Calculated properties

Calculations on a (110)-oriented surface of Si [No. 12] (10.8-Å-thick slab passivated with hydrogen) with HSE06 yield a calculated minimum direct band gap of 2.764 eV and a surface formation energy with respect to the bulk and H2 molecules of 0.058 J/m². Experimentally, bulk Si (Fd-3m) has a smallest direct gap of 3.4 eV (300 K).
Calculations on an Ag atom occupying a Pd lattice site (AgPd) in BaSr3Pd [No. 221] (12.5% Ag-doped) with MS-B86bl yield a N(E) within ~0.4 eV of EF of 0.864 states/eV per atom.
With BEEF-vdW, we obtain for the (100) surface of Rh3Al [I4/mmm] (3.8 Å film) a work function Φ of 5.06 eV.
Calculations on Al substituting for Sn in SrSnF6 [R-3] (1 in 4) with HSE06 (remark: doubtful: it includes the strain energy of another functional's geometry) yield a substitutional energy of 0.18 eV.
Calculations on a neutral Cd vacancy (site 5 of 6) in Cd2SeTe [Pmm2] (24-atom cell) with r2SCAN (remark: doubtful) yield a net magnetic moment of the simulation cell (spin only) of 0.296 Bohr magnetons and a maximum site-projected spin moment of 0.041 Bohr magnetons.
Calculations on a (101)-oriented surface of Zr5Ag [No. 123] (film thickness 9.2 Å) with v2-sregTM yield a N(E) within ~0.2 eV of EF of 1.195 states/eV per atom.
Calculations on Co substituting for Mn in CrMn2Si [Fm-3m] (1 in 16) with r2SCAN yield a N(E) within ~0.4 eV of EF of 0.628 states/eV per atom.
With r2SCAN, we obtain for the (110) surface of Ti3CrRu4 [P4/mmm] (6.4 Å film) a γ_surf of 2.67 J/m².
Calculations on Ca2Pt2In [No. 15] with r2SCAN yield an atomic volume of 22.6 Å3/atom.
With r2SCAN, we obtain for In substituting for Zn in chalcopyrite ZnSnP2 [I-42d] (10% In) a cell length a of 5.690 Å, a c-axis lattice parameter of 11.41 Å, a mean distance between the dopant and its 4 nearest neighbours of 2.548 Å and a volumetric strain based on volume per atom of 2.158 %.
Calculations on YSc2Al [No. 123] with r2SCAN yield a N(E) within ~0.4 eV of EF of 1.190 states/eV per atom.
With HSE12s, we obtain for ordered In0.2Ga0.8As [No. 8] a calculated minimum direct band gap of 1.159 eV. As measured, In0.2Ga0.8As (alloy, F-43m) has a band gap of 1.13 eV (film, 300 K, direct, epitaxial single crystal on (100) GaAs, n = 1e17 to 1e18 cm-3, electroreflectance).